manganese metavanadate [Pbcn] was studied in r2SCAN meta-GGA, where its ΔHf equals -2.45 eV atom⁻¹. Experimentally, MnV2O6 (C2/m) has a formation enthalpy of -477.9 kcal/mol (298 K, calorimetry).
NaTaO2 (sodium tantalum oxide) [P-6m2] was studied in r2SCAN meta-GGA, where its ΔHf equals -2.42 eV atom⁻¹.
Within r2SCAN+rVV10, YBeGe2 [Cmcm] is found to have a ΔHf of -0.47 eV atom⁻¹.
Within r2SCAN meta-GGA, LaPa7O19 (lanthanum protactinium oxide) [R3m] is found to have a ΔHf of -3.86 eV atom⁻¹.
Within r2SCAN meta-GGA, Cs2PbGe (cesium lead germanide) [I-42d] is found to have a ΔHf of -0.34 eV atom⁻¹.
KGeB3 [Cmcm] was studied in r2SCAN meta-GGA, where its ΔHf equals -0.01 eV atom⁻¹.
Within r2SCAN meta-GGA, Sn2As5 (tin arsenide) [C2/m] is found to have a ΔHf of -0.02 eV atom⁻¹.
AlOF [Cmcm] was studied in r2SCAN meta-GGA, where its ΔHf equals -3.47 eV atom⁻¹.
Within r2SCAN meta-GGA, Li2CuNbSe2S2 [Cmm2] is found to have a ΔHf of -1.05 eV atom⁻¹.
LiAg2Sb (lithium silver antimonide) [P63/mmc] was studied in r2SCAN meta-GGA, where its ΔHf equals -0.17 eV atom⁻¹.
LiAuGe2Cl6 [P1] was studied in r2SCAN meta-GGA, where its ΔHf equals -1.07 eV atom⁻¹.
Within r2SCAN+U, Ba3Mn7O10 (barium manganese oxide) [Cmcm] is found to have a ΔHf of -2.27 eV atom⁻¹.
Within r2SCAN meta-GGA, CuRuSe4 (copper ruthenium selenide) [P21/c] is found to have a ΔHf of -0.32 eV atom⁻¹.
FeBe2 intermetallic [P-62m] (spin polarisation off) was studied in r2SCAN meta-GGA, where its ΔHf equals 0.23 eV atom⁻¹.
CaIn3Se4 (calcium indium selenide) [Pm-3m] was studied in r2SCAN+rVV10, where its ΔHf equals -0.99 eV atom⁻¹.
Within r2SCAN+rVV10, K2PdV2O7 [C2/c] is found to have a ΔHf of -2.22 eV atom⁻¹.
MnFePt2 intermetallic [Pmmm] was studied in r2SCAN meta-GGA, where its ΔHf equals -0.54 eV atom⁻¹.
ZnGaAl2 intermetallic [R-3m] was studied in r2SCAN+rVV10, where its ΔHf equals 0.04 eV atom⁻¹.
PtTe (platinum telluride) [R-3m] was studied in r2SCAN+rVV10, where its ΔHf equals -0.37 eV atom⁻¹.
Within r2SCAN meta-GGA, LiAsTe2 [R-3] is found to have a ΔHf of -0.41 eV atom⁻¹.
Within r2SCAN meta-GGA, Al2B5 (aluminum boride) [C2/m] is found to have a ΔHf of -0.04 eV atom⁻¹.
zinc arsenide [Pnn2] was studied in r2SCANh, where its ΔHf equals -0.22 eV atom⁻¹. When Zn3As2 (tetragonal) is measured, the formation enthalpy is -134.7 kJ/mol (298 K).
Within r2SCAN meta-GGA, Zr8S [P63/mcm] is found to have a ΔHf of -0.20 eV atom⁻¹.
Mn2SnS4 [Cmmm] was studied in r2SCAN meta-GGA, where its ΔHf equals -0.83 eV atom⁻¹.
Zr3NbN4 (zirconium niobium nitride) [Pm-3m] was studied in r2SCAN meta-GGA, where its ΔHf equals -1.73 eV atom⁻¹.
CdSbAs [I212121] was studied in r2SCAN+rVV10, where its ΔHf equals -0.09 eV atom⁻¹.
Hf3ZrO8 [P-42m] was studied in DFT (PBEsol), where its ΔHf equals -3.51 eV atom⁻¹.
HfW2Be2C4 (hafnium tungsten beryllium carbide) [P-3m1] was studied in HSE06 hybrid DFT, where its ΔHf equals -0.22 eV atom⁻¹.
Within r2SCAN meta-GGA, Re2RhB (rhenium rhodium boride) [Cmcm] is found to have a ΔHf of -0.17 eV atom⁻¹.
Within r2SCAN meta-GGA, SrSb2Te2Se8 [C2221] (spin polarisation off) is found to have a ΔHf of -0.42 eV atom⁻¹.
Within r2SCAN+rVV10, AgTe5 (silver telluride) [Cmcm] is found to have a ΔHf of 0.00 eV atom⁻¹.
Within r2SCAN+rVV10, Si2P2O [P-3m1] is found to have a ΔHf of -0.96 eV atom⁻¹.